{"compound": "α-cristobalite SiO₂(101) surface with 4.9 single silanols/nm²", "system": "etch step (*O)SiF(CH3)2 + HF(g) + H2O(g) → *OH + H2O(g) + SiF2(CH3)2(g) (HF breaking the last Si-O back bond, with H2O as the proton's relay), 1.63 nm² cell", "method": "rev-vdW-DF2//r2SCAN+rVV10", "remark": "r2SCAN+rVV10 missed its lab check on barriers", "activation barrier (from the adsorbed state) [eV]": 0.86, "transition-state energy (relative to the separated reactants) [eV]": -0.45, "reverse barrier (from the adsorbed products) [eV]": 0.74, "overall barrier (largest rise from any state to a later one, desorption included) [eV]": 1.26}
{"compound": "bare (1̄11) surface of monoclinic HfO₂", "system": "reaction SiMe2(NMe2)2 → SiMe2(NMe2)* + NMe2* (dissociative adsorption), 1.31 nm² cell", "method": "r2SCAN+rVV10", "remark": "this method missed its lab check on barriers", "activation barrier (from the adsorbed state) [eV]": 0.48, "reverse barrier [eV]": 0.52, "overall barrier (largest rise from any state to a later one) [eV]": 0.48}
{"compound": "H₁₂Si₁₀₈ model of a-Si:H with 10% H", "system": "reaction Si-Si + H2S → Si-SH + H-Si of one molecule with one Si-Si bond, at one 2.36 Å bond picked as typical, with the attacked Si bonded to 4 Si, and the leaving Si to 4 Si at angles of 88°, 102° and 111° to the bond", "method": "r2SCAN+rVV10", "remark": "barely checked against measurements; a learned potential made the glass; other bonds change too; probably about 0.2 eV too low, to judge by coupled cluster on molecules; includes the molecule's move from another atom, where it may react more easily", "activation barrier (from the molecule's lowest state beside the bond) [eV]": 0.45}
{"compound": "H-terminated Si(110)", "system": "reaction GeH3SiH3(g) + H* → GeH3* + SiH4(g) (exchange with a surface group; the molecule's Ge atom gives one of its own H atoms to the leaving group, and takes the surface's) at a surface Si atom, 1.25 nm² cell", "method": "HSE06-D3(BJ)//r2SCAN+rVV10 with a CCSD(T) cluster correction", "remark": "not checked against measurements; the saddle covers only part of the step", "activation barrier (from the adsorbed state) [eV]": 1.58, "transition-state energy (relative to the separated reactants) [eV]": 1.27, "reverse barrier (from the adsorbed products) [eV]": 1.80, "overall barrier (largest rise from any state to a later one, desorption included) [eV]": 1.58}